{"compound": "Na4CaCd3Zr2O10", "space_group": "P-1", "system": "gap: HSE06, wavelength: 589, thickness: 500", "method": "r²SCAN with independent particles and HSE06's gap, at 589 nm", "refractive index at 589 nm (for photon energies below the direct gap)": 1.96, "birefringence at 589 nm (if below the direct band gap)": 0.079}
{"compound": "Zr2CuSi", "space_group": "#62", "method": "r²SCAN", "theoretical bandgap energy [eV]": 0.00}
{"compound": "Rb3PdO2", "space_group": "#92", "method": "HSE06", "theoretical E_g (direct) [eV]": 1.79}
{"compound": "SiTeS", "space_group": "#9", "method": "r²SCAN+rVV10", "theoretical bandgap energy [eV]": 1.95}
{"compound": "CaLa3Mg5", "space_group": "#148", "method": "r²SCAN", "volume per atom [Å³/atom]": 30.6}
{"compound": "BaHfSe3", "space_group": "#62", "system": "start: r²SCAN", "method": "GW (G0W0 from r²SCAN)", "theoretical bandgap energy [eV]": 1.43}
{"compound": "Ru2O5", "space_group": "#55", "method": "r²SCAN", "theoretical density [g/cm^3]": 5.84, "cohesive energy [eV atom⁻¹]": 4.78, "Fermi-level density of states [per eV per atom]": 0.142}
{"compound": "Ti17W16B32C17", "space_group": "#187", "method": "r²SCAN", "shear elastic modulus [GPa]": 268.7, "elastic modulus [GPa]": 626}